DFT results

Calculations on Mg at a substitutional site next to Al at a substitutional site in diamond (C) (defect charge of -1) with r²SCAN (remark: such values missed their lab check; one k-point can split like atoms by about 0.3 eV) yield an initial-state C 1s core-level binding-energy shift relative to the perfect crystal, averaged over 3 atoms 1.7 Å from the defect center of -2.58 eV, a ΔE_B(C 1s) relative to the perfect crystal (initial state, mean of 3 atoms 2.6 Å from the defect centre, 3rd highest value among 3 kinds of site there) of -3.30 eV, an initial-state chemical shift of the carbon 1s binding energy with respect to the defect-free host, averaged over 2 atoms 2.6 Å from the defect centre (2nd of 3 environments at that distance in descending order of value) of -0.94 eV, an average C 1s BE shift vs. the defect-free crystal in the initial-state approximation (3 atoms 2.6 Å from the defect centre, highest-valued of 3 groups at this distance) of 0.21 eV, a mean C 1s BE shift vs. defect-free bulk in the initial-state approximation (2 atoms 3.0 Å from the defect centre, lower-valued of 2 groups at this distance) of -1.11 eV and an initial-state ΔE_B(C 1s) w.r.t. perfect crystal (avg. of 3 atoms at r = 3.0 Å from defect center, higher-valued of 2 site types at this r) of 0.27 eV.